Simulation summary

rigid-ion Morse (force field) gives the K2NiF4-type strontium orthotitanate (001) surface (t$_{film}$ = 12.5 Å) a surface energy of 0.68 J/m².
PET-OMat-S+D3(BJ) (machine-learned potential) gives the (100) surface of RuS2 (Pnnm) (11.3 Å film) a surface energy of 1.99 J/m².
PW91 predicts that neutral Pt on the Ru site (Pt$_{\mathrm{Ru}}$) in RuPt$_4$ (#139) (25-atom simulation cell) has a density of states within about 0.4 eV of the Fermi energy of 1.346 states/eV per atom.
revPBE+D3(BJ) predicts that rutile tin dioxide (#136) (remark: doubtful: it includes the strain energy of another functional's geometry) has an E$_{form}$ of -1.74 eV per atom. As measured, it has a formation enthalpy of -580.7 kJ/mol (tetragonal, 298 K).
DFT (PBEsol) predicts that the zinc silicon nitride (11$\bar{2}$0) surface (#160) (t$_{film}$ = 6.1 Å) has a conduction band minimum below the vacuum level of 4.25 eV.
DFT (PBEsol) gives a neutral Hf vacancy (V$_{\mathrm{Hf}}$) (4-fold site) in HfGe$_2$N$_4$ (#160) (28-atom simulation cell) an average nearest-neighbor outward relaxation at the defect site of 0.139 Å and a greatest distance moved by any host atom of 0.156 Å.
PET-OMAD-S (machine-learned potential) predicts that SnSi5 (C2/m) has an E$_{form}$ of 0.08 eV per atom.
DFT (PBEsol) gives Si$_2$SnGe (#6) a volume per atom of 24.7 Å3/atom.
r2SCAN meta-GGA predicts that a (001) film of W2Mo (about 14 Å thick, with Nb for the outermost W) has a work function Φ of 3.89 eV.
DFT (PBEsol) gives an In-on-Zn substitution (In$_{\mathrm{Zn}}$) in Mg$_3$ZnS$_4$ (#187) (1-in-4 replacement) a unit cell dimension a of 4.258 Å, a c of 10.65 Å, an average distance from the impurity site to the 5 nearest atoms of 2.663 Å and an atomic volume change ΔΩ/Ω$_0$ of 2.462 %.
DFT (PBE) gives the CdHgSe$_2$ (11$\bar{2}$0) surface (#156) (t$_{film}$ = 8.8 Å) a calculated smallest valence-to-conduction band gap at the same k-point of 1.059 eV.
PBE+D3(BJ) predicts that a neutral Al vacancy in LiAlS2 (R3m) (28-atom cell) has a cell spin magnetic moment of 1 μ_B and a highest spin magnetic moment among all atomic sites of 0.448 μ_B.
WC gives the (001) surface of CdAl5 (P2/m) (21.6 Å film) (remark: doubtful: it includes the strain energy of another functional's geometry) a surface energy of 0.93 J/m².
DFT (PBEsol) predicts that a neutral Si vacancy (V$_{\mathrm{Si}}$) (site 2 of 4) in Si$_3$C$_2$Ge (#25) (24-atom simulation cell, with respect to the elemental phases) has a formation enthalpy of 0.68 eV.
rev-vdW-DF2 gives the BaScGa$_8$ (010) surface (#12) (t$_{film}$ = 6.9 Å) (remark: doubtful: it includes the strain energy of another functional's geometry) a surface energy of 0.62 J/m².
DFT (PBE) gives the In$_3$As$_2$Sb (11$\bar{2}$0) surface (#156) (t$_{film}$ = 4.4 Å) a calculated band gap of 1.44 eV.